First-principles data

| formula | space group | system | functional | result |
|---|---|---|---|---|
| La2Ag3Zn | Pmm2 | - | r2SCAN | L* 84; colour parameter a* 4; b* coordinate in CIELAB colour space 9; CIELAB chroma 10 |
| EuZnPH | P63mc | 151Eu Mössbauer effect | r2SCAN | isomeric shift of Eu referred to EuF3 -10.4 mm/s; europium nuclear quadrupole coupling e²Qq -1.66 mm/s; electric field gradient V_zz at Eu -1.32 ×10²¹ V/m²; EFG asymmetry (Eu) 0.00 |
| Sr3ScBi3 | C2/m | - | r2SCAN+rVV10 | m*_DOS (electrons) 1.2 m_0; conduction band effective density of states N_c at 300 K 3.3e+19 cm^-3; CB1–CB2 separation 0.35 eV; m_h 0.61 m_0; valence-band density-of-states effective mass 0.66 m_0; N_v at 300 K 1.3e+19 cm^-3 |
| Rh3In2Se2 | R-3m | - | r2SCAN | B_0 106 GPa |
| IrPtZnGa | Pmmm | - | r2SCAN | DOS at E_F 0.27 per eV per atom |
| SrIr4Ga2Ge4 | I-42m | 193Ir Mössbauer spectrum | r2SCAN | isomer shift (IS) at the Ir site relative to Ir metal -0.18 mm/s |
| C2H7O8PSr | P21/c | - | r2SCAN+rVV10 | elastic stiffness constant C44 31.9 GPa; elastic stiffness constant C55 25.9 GPa; elastic stiffness constant C66 28.1 GPa; elastic stiffness constant C15 -2.9 GPa; elastic stiffness constant C25 -0.7 GPa; elastic stiffness constant C35 3.1 GPa |
| Sc2TaCo9 | R-3m | - | r2SCAN | E_form -0.1 eV atom⁻¹ |
| Ba2PtAu6Bi | C2/m | - | r2SCAN | bare conduction-electron plasma energy E_p 2.86 eV; minimum unscreened ħω_p over polarizations 2.32 eV; −Re(ε)/Im(ε) at a wavelength of 633 nm 0.31; percentage of solar radiation absorbed by an opaque slab 42 %; visible transmittance T_vis at a film thickness of 10 nm 31 %; width of the hyperbolic region 0.00 eV |
| Ru5Ir | P-62m | 99Ru Mössbauer effect | r2SCAN | site-averaged isomer shift δ_IS (rel. to Ru metal) -0.02 mm/s |
| La2CuTiS5 | Cmc21 | - | r2SCAN | B_0 80 GPa |
| LiPdCl4 | P21/c | - | r2SCAN+rVV10 | energy above the convex hull 20 meV atom⁻¹; cohesive energy per atom 3.03 eV atom⁻¹; theoretical density 3.38 g/cm^3 |